Calculated properties

* Sc$_3$AlN$_4$ (scandium aluminum nitride) (Cmmm, No. 65), O incorporated on the N sublattice (O$_{N}$) (next to 1 Al and 5 Sc), 1 of 16 replaced: SevenNet-l3i5 (machine-learned potential) ΔE$_{sub}$ -2.98 eV
* In4Te3 (R-3m), Sb substituting for In (next to 6 Te), 1 in 16: PET-MAD-S 1.6 (machine-learned potential) ΔE$_{sub}$ 0.67 eV
* wurtzite CdS, Ga incorporated on the Cd sublattice (Ga$_{Cd}$), 1 of 18 replaced: PET-MAD-S 1.6 (machine-learned potential) ΔE$_{sub}$ 0.17 eV
* Ga$_5$Al$_2$PAs$_6$ (Cm, No. 8), Zn incorporated on the Al sublattice (Zn$_{Al}$) (site 2 of 2), 1 of 6 replaced: DFT (PBE) (remark: doubtful) ΔE$_{sub}$ 1.03 eV
* 4H-SiC, Ga incorporated on the Si sublattice (Ga$_{Si}$) (site 2 of 2), 1 of 16 replaced: DFT (PBE) (remark: doubtful: it includes the strain energy of another functional's geometry) ΔE$_{sub}$ 2.56 eV
* Ba5Sn3 (Fmmm), Ga substituting for Sn (8-fold site), 1 in 12: MACE-MPA-0 (machine-learned potential) ΔE$_{sub}$ 1.21 eV
* tetragonal SrHfO$_3$ (I4/mcm, No. 140), F incorporated on the O sublattice (F$_{O}$) (6-fold site), 1 of 18 replaced: SevenNet-0 (machine-learned potential) ΔE$_{sub}$ 1.03 eV
* AlN (aluminum nitride), Ge incorporated on the Al sublattice (Ge$_{Al}$), biaxial ε$_∥$ = +2.4% on (0001), doping level 1/36: DFT (PBE) (remark: doubtful: it includes the strain energy of another functional's geometry) ΔE$_{sub}$ 4.68 eV